formula & symmetry & system & functional & remark & result \\
\hline
α-cristobalite SiO2(101) with 4.9 single silanols per nm² & - & surface O atom (bonded to H and Si, and to Hf of the adsorbate; level with the adsorbate-free surface's top heavy atom) beside the adsorbed product of the step O-Hf(NEt2)3* → O-Hf(NHEt)(NEt2)2* + CH2=CH2 (earlier: Hf(NEt2)4 binds at O-H and loses NEt2 as HNEt2), coverage 0.61 per nm² & r²SCAN ΔSCF on r²SCAN+rVV10 geometries & its lab check passed, but had no case like this; the product may have lower forms & O 1s XPS peak position on a binding-energy scale zeroed at the adsorbate-free surface's vacuum level and calibrated with one measured line 538.81 eV; ΔBE(O 1s) vs. the substrate peak 0.83 eV; O 1s core-level shift excluding final-state screening, relative to the same line of the substrate 0.81 eV; relaxation contribution to the O 1s chemical shift with respect to the substrate peak 0.02 eV \\
Ta-on-Ti substitution at the (101) wall between head-to-tail 90° domains in tetragonal PbTiO$_{3}$ & - & charge +1, defect at (0.5, 0.5, 0.5) of the non-polar parent's cell, one defect per 89 Å² of wall & r²SCAN+rVV10 & not checked against measurements; the periodic cell distorts the wall's potential step; uncorrected for its images' field, which can attract the wall; a lower bound & highest overall energy barrier for domain-wall motion past the defect in the easier direction 0.134 eV; largest overall uphill energy for the domain wall to get past the defect, harder of the two directions 0.164 eV \\
gas-phase dissociative electron attachment e⁻ + tBuCl → tBu + Cl⁻ & - & parent molecule: tert-butyl chloride & r²SCAN-D4//ωB97X-D3(BJ) & not checked against measurements & thermochemical reaction threshold ΔE(0 K) -0.19 eV \\
beta-Si3N4 & P63/m & P on Si's site, charge 0, spin 1/2, about C1 symmetry, nucleus: N with 1 P at 1.69 Å and 2 Si at 1.74 to 1.75 Å, 1.69 Å from the atom with the most spin & r²SCAN on HSE06 geometries & this charge is never the stable one & quadrupolar coupling constant C$_{Q}$ for nitrogen-14 -3.20 MHz; site spin magnetisation (Voronoi-cell integration) 0.067 electrons \\
bixbyite indium sesquioxide & Ia$\bar{3}$, No. 206 & $\mathrm{N_{O}}$-$\mathrm{Si_{In}}$, charge +1, spin 1/2, on the In site with 6 O at a mean 2.19 Å, about C1 symmetry, nucleus: Si with 4 O at 1.68 to 1.69 Å, part of the defect, 2.82 Å from the atom with the most spin & PBEsol on HSE06 geometries & this charge is never the stable one; the isotropic part lacks core polarization & A$_{iso}$(²⁹Si) 6.41 MHz; axial component b of the ²⁹Si hyperfine tensor (A∥ = a + 2b) -0.41 MHz \\
balanced reaction IrF$_{6}$(g) + 3 CH$_{3}$CH$_{2}$I(g) ⟶ Ir(s) + 3 HI(g) + 6 HF(g) + 3 C$_{2}$H$_{2}$(g) & - & - & r²SCAN+rVV10//rev-vdW-DF2 & this method missed its lab check, putting depositions too far uphill & reaction energy (electronic) 4.67 eV; reaction Gibbs energy at 200 °C with all gaseous species at partial pressures of 1 bar -1.56 eV; reaction Gibbs energy at 300 °C with all gaseous species at partial pressures of 1 bar -2.69 eV; reaction Gibbs energy at 400 °C with all gaseous species at partial pressures of 1 bar -3.83 eV \\
CH3 adsorbed on Mo(110) precovered with 2.3 (Cp) per nm² & - & 1.75 nm² cell & rev-vdW-DF2 & - & minimum adsorbate–surface C–Mo distance 2.30 angstrom; maximum C-H bond length within the adsorbate 1.13 angstrom \\
gaseous HfBr(NMe2)3 & - & name: bromotris(dimethylamido)hafnium & binary-encounter-Bethe (BEB) theory on Hartree-Fock orbitals with an ωB97M-V threshold & not checked against measurements; Hartree-Fock's electronic state may differ from DFT's & electron-impact ionisation rate coefficient for Maxwellian electrons at kT = 2 eV 1.4e-15 m³/s; electron-impact ionisation rate coefficient for Maxwellian electrons at kT = 3 eV 8.7e-15 m³/s; electron-impact ionisation rate coefficient for Maxwellian electrons at kT = 5 eV 4.8e-14 m³/s; electron-impact ionisation rate coefficient for Maxwellian electrons at kT = 10 eV 2.3e-13 m³/s \\
a vacancy of O at the 180° domain wall on (110) in polar orthorhombic (Pca21) HfO2 & - & with the tetragonal pattern reversed and the polar layers in register, charge 0, defect at (0.25, 0.75, 0.25) of the non-polar parent's cell, 3-fold O site, one defect per 73 Å² of wall, wall moving with oxygen crossing the cation plane & HSE06 on r²SCAN+rVV10 geometries & not checked against measurements; depends on the cell's width & energy barrier for the domain wall to step through the defect in the easier direction 0.285 eV; barrier to the wall stepping through the defect in the less favorable direction 0.555 eV; highest overall energy barrier for domain-wall motion past the defect in the easier direction 0.633 eV; largest overall uphill energy for the domain wall to get past the defect, harder of the two directions 0.646 eV; barrier to domain-wall motion in the defect-free reference, same wall area 0.308 eV \\
amorphous InGaO_x (In/Ga = 1/1) & - & Ga atom (bonded to 5 O at 1.83 to 1.98 Å), defect-free, quenched sample 2 & r²SCAN & such values missed their lab check; a learned potential made the glass & quadrupole interaction constant C_Q of the ⁷¹Ga nucleus 21.1 MHz; asymmetry η$_{Q}$ of the quadrupole coupling tensor 0.89 \\
InGaZnO$_{4}$ in the amorphous state & - & O atom (bonded to 1 In, 1 Ga and 2 Zn; 3.99 Å from the defect) at interstitial H (charge -1; as a hydroxyl; nearest metals Ga at 2.5 Å, Ga at 2.5 Å, Ga at 2.8 Å, Ga at 2.9 Å and In at 3.0 Å) & LAK on r²SCAN geometries & such values missed their lab check; a learned potential made the glass; metals trap two of the electrons, and in HSE06 such forms are almost never as stable as charge +1; includes a lasting rearrangement of the glass & C_Q(¹⁷O) -2.09 MHz \\
monoclinic (P21/c) HfO2 with Ti on 6.25% of the cation sites & - & clamped to the polar phase's (111) plane at +1% biaxial strain, in its own lowest orientation, one quasi-random Hf30Ti2O64 cell & PBEsol & not checked against measurements; the monoclinic phase is strongly distorted & relative energy (polar Pca2_1 film = 0) 31.0 meV per formula unit \\
amorphous Al2O3 between TaN(001) electrodes & - & N atom (bonded to 1 Al at 1.76 Å and 4 Ta at 2.13 to 2.33 Å; 0.7 Å outside the electrode's outer plane) in a stack & r²SCAN ΔSCF & atoms' shifts narrowly missed their lab check; one small model of the interface; the stack has a lower, rebuilt form & N 1s binding energy relative to the Fermi level, calibrated to one measured line 397.65 eV; N 1s core-level shift (CLS) with respect to the mean line inside the electrode -0.34 eV \\
F on O's site in amorphous In-Zn oxide (In:Zn = 1:1) & - & at an O site originally bonded to In at 2.08 Å, In at 2.09 Å, In at 2.26 Å, In at 2.33 Å & HSE06 & a learned potential made the glass; not checked against measurements; one site in one model & energy of reaction of ½F$_{2}$ with the oxygen vacancy of charge +2 to give a filled site of charge +1 (Fermi level at the bottom of the conduction band, negative if energetically favourable) -4.03 eV \\
fcc Ir(111) / 1 atomic plane of rock-salt TiN(001) / fcc Ir(111) junction & - & listed from the bottom up, matched at 16:11:16 surface cells, strained by up to 2.4%, each crystal's close-packed rows turned from the last one's by 4° then 4°, the two leads aligned & RPBE & the same calculation in r2SCAN missed its lab check; an idealized interface & adhesion strength as work of adhesion, TiN to overlying Ir 1.62 J/m2 \\
ordered Si$_{0.5}$Ge$_{0.5}$ & F$\bar{4}$3m, No. 216 & Si recoil, bonded to 4 Ge, 144-atom cell at 0 K, kicked along [1 1 0.17], 28° from pointing at a bonded neighbour, on a line that passes 0.5 Å from the Si atom 3.9 Å ahead, one trajectory after a recoil of 22.6 eV & r²SCAN & not checked against measurements & max. PE over trajectory frames (perfect lattice taken as zero) 17.65 eV \\
hexagonal gallium(III) nitride & - & $\mathrm{Mn_{Ga}}$ center, charge -1, spin 5/2, about C3v symmetry, nucleus: Mn with 4 N at 2.07 to 2.08 Å, part of the defect and with the most spin & DD-PBE0 on HSE06 geometries & transition-metal guests' couplings missed their lab check; the orbital term is left out, and may be large & isotropic part of the manganese-55 hyperfine interaction -104 MHz; uniaxial hyperfine parameter b of manganese-55 (defined by A∥ = a + 2b) 0.21 MHz \\
bcc W(110)/W(110) interface with 12.3 × 10¹⁴ N atoms/cm² between the two sides & - & listed from the bottom up, close-packed rows parallel & r²SCAN + Landauer transport & this method missed its lab check on sharp joins of pure metals; an idealized interface & ASR (area-specific resistance) 1.42 fΩ m²; average reflection probability R 53.3 %; Landauer conductance divided by cross-sectional area 0.3740 ×10¹⁵ S/m² \\
Si vacancy on Ni/Si-terminated fluorite NiSi2(110) & - & ideal cut & r²SCAN + transition-state theory with r²SCAN vibrations & this method missed its lab check on pure metals' adatoms; this ideal face wouldn't be stable in equilibrium & log10 D$_{defect}$ (cm²/s) at 300 °C, ∥ [$\bar{1}$10] -11.2 \\
titanium mononitride & Fm$\bar{3}$m, No. 225 & freestanding 0.37-nm-thick (111)-oriented thin film, 3 atomic layers, both faces Ti-terminated, 300 K, current along [1-21] & RPBE on rescaled r²SCAN geometries & not checked against measurements & width-normalized ballistic conductance at ΔE$_{F}$ = -0.2 eV 3.09 G₀/nm; width-normalized ballistic conductance at ΔE$_{F}$ = -0.1 eV 4.67 G₀/nm; width-normalized ballistic conductance at ΔE$_{F}$ = +0.1 eV 4.99 G₀/nm; width-normalized ballistic conductance at ΔE$_{F}$ = +0.2 eV 5.38 G₀/nm \\
amorphous Ta$_{2}$O$_{5}$ with 4.7 OH per 100 Å² of surface & - & reaction O-H* + Hf(MeCp)2Me(OMe) → O-Hf(MeCp)2(OMe)* + CH4 (Hf(MeCp)2Me(OMe) = methoxo(methyl)bis(methylcyclopentadienyl)hafnium), 1.27 nm² cell, gas at 10 Pa & transition-state theory on r²SCAN+rVV10 & this method missed its lab check on sticking probabilities; one patch of a glass that a learned potential made; the adsorbed molecule has a nearly broken bond; the slab has a lower form & Arrhenius activation energy of the reaction from the adsorbed state at 250 °C 0.46 eV; log10 of the pre-exponential factor for the reaction from the adsorbed state in s⁻¹ at 250 °C 12.5; log10 of the first-order rate constant for reaction of the adsorbed species, in s⁻¹, at 250 °C 8.0 \\
α-aluminium oxide & - & $\mathrm{N_{O}}$-$\mathrm{H_{i}}$, charge 0, atom: N with 1 H at 1.02 Å and 4 Al at 1.88 to 2.03 Å, part of the defect & r²SCAN ΔSCF & such values missed their lab check & N 1s core-level binding energy shift relative to substitutional N on the O site in charge state -1 2.73 eV; initial-state N 1s binding-energy shift with respect to the N_O defect with charge -1 2.48 eV; final-state component of the N 1s CLS (vs. N_O with q = -1) 0.25 eV \\
zinc-blende AlAs & F-43m & Si on As's site, charge -1, no free-carrier scattering, 1e20 defects/cm³, 300 K, relaxation-time approximation & r²SCAN + T-matrix and Boltzmann transport & this method missed its lab check on dopants that give free carriers; the defect's scattering is probably a little low & ν at 50% cumulative κ$_{L}$ 2.1 THz; phonon MFP Λ at κ$_{cum}$/κ$_{L}$ = 50% 300 nm \\
second transition state in the aqueous cleavage of the Si-O bond of Si(CH3)(OH)2-OH (a cluster model of a low-k organosilicate) by HF & - & 3 further explicit waters, etchant at 1 mol/L, associative path; at this point: 2 H transfers & ωB97M-V/SMD//B3LYP-D4 & - & Si–O(leaving group) Wiberg bond index 0.67; IAO atomic charge at the Si centre 1.82 e; charge of the departing O atom in the intrinsic atomic orbital basis -0.89 e \\